Computed values

Calculations on an O atom (bonded to 1 Ga and 3 Zn; 3.26 Å from the defect) at an O vacancy holding one H (charge -1; as H on metal; the missing O was bonded to 3 In and 1 Zn; nearest metals In at 2.1 Å, Zn at 2.3 Å, In at 2.5 Å, In at 2.8 Å and Ga at 3.0 Å) in amorphous InGaZnO4 with HSE06 on r2SCAN geometries (remark: such values missed their lab check; a learned potential made the glass; it may ionize in a larger cell; metals trap two of the electrons, and in HSE06 such forms are almost never as stable as charge +1; includes a lasting rearrangement of the glass) yield a quadrupole coupling C_Q of ¹⁷O of 3.25 MHz. With HSE06 hybrid DFT, we obtain for B on Si's site next to Sn on Si's site in α-quartz SiO2 (space group P3221) (charge 0, spin 1/2, about C1 symmetry, nucleus: Si with 4 O at 1.61 to 1.63 Å, 3.86 Å from the atom with the most spin) (remark: the isotropic part lacks core polarization) an isotropic ²⁹Si hyperfine coupling a of 1.15 MHz and an axial ²⁹Si hyperfine coupling b (A∥ = a + 2b) of -0.17 MHz. Calculations on the asymmetric 10.9° tilt grain boundary about [0001], (1 -2 1 0)/(1 -3 2 0) in hcp Ru with PBEsol + Landauer transport (remark: the same calculation in r2SCAN missed its lab check; a lower structure may exist; a form of nearly equal energy has another resistance) yield a specific resistance of 0.355 fΩ m², a mean electron reflection probability (incident from the (1 -2 1 0) grain) of 33.2 %, a mean electron reflection probability (incident from the (1 -3 2 0) grain) of 34.9 % and a Landauer conductance per area of 0.9586 ×10¹⁵ S/m².